Simulation summary

GaTeI (Pmn2$_{1}$) was studied in r2SCAN+rVV10, where its distance between the nearest gallium and iodine atoms equals 2.53 Å and its distance between the nearest gallium and tellurium atoms equals 2.63 Å.
Within r²SCAN, FeGaAl (I4mm) is found to have a per-atom electron population of the occupied Al(3p) states of 2.2 and a centre of gravity of the occupied Al 3p states with respect to the Fermi energy of -4.38 eV.
Within r2SCAN+rVV10, C$_{38}$H$_{24}$Co$_{2}$N$_{6}$O$_{10}$ (P$\bar{1}$) is found to have a volume per atom of 9.7 Å^3/atom.
Sc$_{2}$ZnGa$_{5}$ (Pbam) was studied in r²SCAN, where its calculated bandgap energy equals 0.00 eV.
Cs$_{4}$La$_{6}$OsBr$_{13}$ (P$\bar{1}$) was studied in r2SCAN+rVV10, where its distance between the nearest lanthanum and osmium atoms equals 2.71 Å, its distance between the nearest lanthanum and bromine atoms equals 3.02 Å and its distance between the nearest cesium and bromine atoms equals 3.64 Å.
RbFeOsP2 (I-4m2) was studied in r²SCAN, where its average QTAIM atomic volume of Rb equals 25.4 Å3, its average QTAIM atomic volume of Fe equals 11.4 Å3, its average QTAIM atomic volume of Os equals 19.5 Å3 and its average QTAIM atomic volume of P equals 22.9 Å3.
Within r2SCAN+rVV10 shifted to the HSE06 gap, C$_{10}$H$_{7}$N$_{3}$S$_{2}$ (P2$_{1}$/m) is found to have a RI at 589 nm (along b) of 1.75, a refractive index at 39° from [001] at a wavelength of 589 nm of 1.84 and a RI at 589 nm (vibration direction 47° from a) of 2.19.
Within r²SCAN, CaAu$_{6}$Sb$_{2}$ (C2/m) is found to have a 450 nm reflectance of 54 %, a 550 nm reflectance of 58 %, a 633 nm reflectance of 59 % and a 650 nm reflectance of 59 %.
Within r2SCAN+U+rVV10 shifted to the HSE06 gap, MnIBr (P21/c) is found to have a static index of refraction (electronic only) of 2.06, an ion-clamped dielectric constant of 4.25, a n(589 nm) of 2.13, a static electronic birefringence of 0.046, a birefringence Δn at 589 nm of 0.054 and an Abbe number (ν$_{d}$) of 22.
Mg$_{2}$InSb$_{2}$ (P$\bar{3}$m1) was studied in r2SCAN+rVV10, where its imaginary dielectric function ε$_{2}$ (interband only) at 0.5 eV equals 0.93, its imaginary dielectric function ε$_{2}$ (interband only) at 0.75 eV equals 3.8, its imaginary dielectric function ε$_{2}$ (interband only) at 1 eV equals 11, its imaginary dielectric function ε$_{2}$ (interband only) at 1.25 eV equals 17, its imaginary dielectric function ε$_{2}$ (interband only) at 1.5 eV equals 15 and its imaginary dielectric function ε$_{2}$ (interband only) at 2 eV equals 11.
SrAuAl$_{4}$ (Cmcm) was studied in r²SCAN, where its Sr 4d projected DOS at the Fermi level (states/eV per Sr atom) equals 0.33, its Au 5d projected DOS at the Fermi level (states/eV per Au atom) equals 0.053 and its Al 3p projected DOS at the Fermi level (states/eV per Al atom) equals 0.22.
Within r²SCAN, HfZrPt2Cu2In2 (P-4m2) is found to have a calculated electronic band gap E$_{g}$ with SOC included of 0.00 eV.
Within HSE, C$_{14}$H$_{8}$Se$_{2}$ (P2$_{1}$/c) is found to have a calculated bandgap energy of 3.10 eV.
Sn$_{2}$SiS$_{4}$ (P2$_{1}$/c) was studied in r2SCAN+rVV10, where its volume per atom equals 25.2 Å^3/atom.
Within r2SCAN+U, Ca(VO)2(PO4)2 (Fdd2) is found to have a B/G of 1.67, a longitudinal sound velocity v$_{L}$ of 7.82 km s⁻¹, a transverse elastic wave velocity v$_{t}$ of 4.51 km s⁻¹, an average sound speed v$_{avg}$ of 5.01 km s⁻¹, a Debye temperature of 668 K and a glass limit of κ$_{lat}$ of 1.9 W m⁻¹ K⁻¹.
Ba$_{2}$B$_{2}$O$_{5}$ (P2$_{1}$/c) was studied in r²SCAN, where its m$_{h}$* at 7° from [101] equals 2.5 m₀, its m$_{h}$* at 5° from [10$\bar{1}$] equals 9.3 m₀ and its effective mass of holes in the b direction equals 22 m₀.